NbZrSe4 (I-4m2, No. 119), -1.5% axial strain in the [001] direction
functional: LDA (VWN)
density of electronic states g(E) within roughly 0.2 eV on either side of the Fermi level: 0.382 states/eV per atom

IrWGe (F-43m, No. 216)
functional: LAK
density of electronic states g(E) within roughly 0.2 eV on either side of the Fermi level: 0.758 states/eV per atom
average Fermi velocity: 3.619 10⁵ m/s
free-carrier plasma energy averaged over all directions: 4.676 eV
product of resistivity and electron mean free path, averaged over directions: 9.763 10⁻¹⁶ Ω m²

MoSnS4 (Cm, No. 8)
functional: HSE
density of electronic states g(E) within roughly 0.2 eV on either side of the Fermi level: 0.236 states/eV per atom

ordered SnSSe0.5Te0.5 (P3m1, No. 156)
functional: LDA
density of electronic states g(E) within roughly 0.2 eV on either side of the Fermi level: 0.278 states/eV per atom

AlPt4Ti (Cmmm, No. 65), ε_biax = +1% in the (001) plane
functional: r²SCAN
density of electronic states g(E) within roughly 0.2 eV on either side of the Fermi level: 0.406 states/eV per atom
energy difference ΔE with respect to the unstrained lattice: 1.728 meV atom⁻¹
direction-averaged in-plane stress σip (positive for tension): 1.727 GPa

Cu3W (P63/mmc, No. 194)
functional: HSE
density of electronic states g(E) within roughly 0.2 eV on either side of the Fermi level: 0.457 states/eV per atom

ZrTiSnSe6 (P3m1), +1.5% uniaxial strain along [0001]
functional: LDA (VWN)
density of electronic states g(E) within roughly 0.2 eV on either side of the Fermi level: 0.139 states/eV per atom

Co2Mo (Cmcm, No. 63), pressure: 10 GPa
functional: LDA
density of electronic states g(E) within roughly 0.2 eV on either side of the Fermi level: 1.091 states/eV per atom

Ag3Sb (Pmmn, No. 59)
functional: r2SCAN+SOC
density of electronic states g(E) within roughly 0.2 eV on either side of the Fermi level: 0.184 states/eV per atom

ordered ScSe0.5Te0.5 (R-3m, No. 166)
functional: WC
density of electronic states g(E) within roughly 0.2 eV on either side of the Fermi level: 0.585 states/eV per atom
average Fermi velocity: 3.179 10⁵ m/s

SnAu2Ti (P4/mmm, No. 123)
functional: r2SCAN-L
density of electronic states g(E) within roughly 0.2 eV on either side of the Fermi level: 0.714 states/eV per atom
average Fermi velocity: 3.770 10⁵ m/s

BaSrCuGe (R3m)
functional: HSE
density of electronic states g(E) within roughly 0.2 eV on either side of the Fermi level: 0.533 states/eV per atom
average Fermi velocity: 3.247 10⁵ m/s

RhPt (Pmmn, No. 59)
functional: r²SCAN
density of electronic states g(E) within roughly 0.2 eV on either side of the Fermi level: 1.621 states/eV per atom
free-carrier plasma energy averaged over all directions: 7.340 eV
product of resistivity and electron mean free path, averaged over directions: 4.233 10⁻¹⁶ Ω m²

ordered Ge0.5Si1.5C3 (Cm, No. 8), pressure: 10 GPa
functional: HSE
density of electronic states g(E) within roughly 0.2 eV on either side of the Fermi level: 0.106 states/eV per atom

CsCl-type CdSr
functional: GGA-PBEsol
density of electronic states g(E) within roughly 0.2 eV on either side of the Fermi level: 0.699 states/eV per atom
average Fermi velocity: 5.680 10⁵ m/s
VRH shear modulus G: 17.90 GPa
E_VRH: 44.42 GPa
elastic tensor component C11: 44.52 GPa
elastic tensor component C12: 20.65 GPa

Ni3PdSi4 (Amm2, No. 38)
functional: optPBE-vdW
density of electronic states g(E) within roughly 0.2 eV on either side of the Fermi level: 0.300 states/eV per atom